ωB97M-V/SMD//B3LYP-D4 gives the second transition state for NH3-assisted hydrolysis of the Si–Ge bond in the SiGe cluster model Si(GeH3)2(OH)-GeH3 in aqueous solution (3 further explicit waters, etchant at 1 mol/L, direct path with no adduct; at this point: H transfer) an IAO partial charge of the central Si of 1.11 e and a net atomic charge of the leaving Ge from IAO population analysis of -0.10 e.
ωB97M-V/SMD//B3LYP-D4 predicts that the second intermediate in the aqueous cleavage of the Si-H bond of Si(CH3)3-H (a cluster model of hydrogen-rich SiC or SiCO) by OH⁻ (3 further explicit waters, etchant at 1 mol/L, associative path; at this point: with the bond broken and a new group on the center) has an IAO partial charge of the central Si of 1.58 e, a net atomic charge of the leaving H from IAO population analysis of -0.54 e and a Si-O Wiberg bond order (new bond) of 0.75.
ωB97M-V/SMD//B3LYP-D4 gives the third intermediate in the aqueous cleavage of the Si-Si bond of SiF3-SiF3 (a cluster model of silicon) by HF2⁻ (3 further explicit waters, etchant at 1 mol/L, associative path; at this point: with the bond broken and a new group on the center) an IAO partial charge of the central Si of 2.10 e and a net atomic charge of the leaving Si from IAO population analysis of 1.05 e.
ωB97M-V/SMD//B3LYP-D4 predicts that the fourth transition state in the aqueous cleavage of the Si-Si bond of SiH3-SiH3 (a cluster model of silicon) by F⁻ (6 further explicit waters, etchant at 1 mol/L, associative path; at this point: H transfer) has an IAO partial charge of the central Si of 1.05 e and a net atomic charge of the leaving Si from IAO population analysis of -0.07 e.
ωB97M-V/SMD//B3LYP-D4 gives the second intermediate in the aqueous cleavage of the Si-Si bond of SiH2(NH2)-SiH3 (a cluster model of silicon-rich nitride) by water (3 further explicit waters, in pure water, associative path; at this point: with the bond broken and a new group on the center) an IAO partial charge of the central Si of 1.33 e, a net atomic charge of the leaving Si from IAO population analysis of -0.22 e and a Si-O Wiberg bond order (new bond) of 0.86.
ωB97M-V/SMD//B3LYP-D4 gives the third transition state in the aqueous cleavage of the Si-Sb bond of SiF3-SbH2 (a cluster model of antimony-doped silicon) by water (3 further explicit waters, in pure water, associative path; at this point: 3 H transfers) an IAO partial charge of the central Si of 2.10 e and a net atomic charge of the leaving Sb from IAO population analysis of -0.27 e.
ωB97M-V/SMD//B3LYP-D4 predicts that intermediate IM2 in the Si-Ge bond-breaking reaction of OH⁻(aq) with the SiGe model cluster Si(GeH3)(OH)2-GeH3 (2 further explicit waters, etchant at 1 mol/L, associative path; at this point: with the bond broken and a new group on the center) has an IAO partial charge of the central Si of 1.56 e and a net atomic charge of the leaving Ge from IAO population analysis of -0.38 e.
ωB97M-V/SMD//B3LYP-D4 gives transition state 3 of the Si(OH)2F-GeH3 + HF2⁻ reaction in water (Si–Ge scission pathway, cluster model of SiGe) (3 further explicit waters, etchant at 1 mol/L, associative path; at this point: 3 H transfers) an IAO partial charge of the central Si of 2.02 e and a net atomic charge of the leaving Ge from IAO population analysis of -0.12 e.
ωB97M-V/SMD//B3LYP-D4 predicts that the third transition state in the aqueous cleavage of the Si-Ge bond of Si(OH)F2-GeH3 (a cluster model of SiGe) by water (3 further explicit waters, in pure water, associative path; at this point: 2 H transfers) has an IAO partial charge of the central Si of 2.05 e and a net atomic charge of the leaving Ge from IAO population analysis of -0.19 e.
ωB97M-V/SMD//B3LYP-D4 predicts that the third transition state in the aqueous cleavage of the Si-Si bond of SiH(OSiH3)2-SiH3 (a cluster model of silicon's native oxide) by OH⁻ with N(CH3)4⁺ (3 further explicit waters, etchant at 1 mol/L, its parts already together, associative path; at this point: H transfer) has an IAO partial charge of the central Si of 1.66 e and a net atomic charge of the leaving Si from IAO population analysis of -0.09 e.
ωB97M-V/SMD//B3LYP-D4 predicts that intermediate 2 for NH3-aided hydrolysis of the Si–Ge bond of SiH(OH)2–GeH3, a cluster model of SiGe, in water (3 further explicit waters, etchant at 1 mol/L, associative path; at this point: with the bond broken and a new group on the center) has an IAO partial charge of the central Si of 1.67 e and a net atomic charge of the leaving Ge from IAO population analysis of -0.36 e.
ωB97M-V/SMD//B3LYP-D4 gives the third transition state in the aqueous cleavage of the Si-Si bond of Si(OSiH3)2(SiH3)-SiH3 (a cluster model of silicon under its native oxide) by F⁻ (3 further explicit waters, etchant at 1 mol/L, associative path; at this point: Si-O forms) an IAO partial charge of the central Si of 1.52 e, a net atomic charge of the leaving Si from IAO population analysis of -0.29 e and a Wiberg bond order of the Si–O bond being formed of 0.22.
ωB97M-V/SMD//B3LYP-D4 gives the fourth intermediate in the aqueous cleavage of the Si-Si bond of SiH(NH2)2-SiH3 (a cluster model of silicon-rich nitride) by HF (3 further explicit waters, etchant at 1 mol/L, associative path; at this point: with the bond broken and a new group on the center) an IAO partial charge of the central Si of 1.66 e and a net atomic charge of the leaving Si from IAO population analysis of -0.29 e.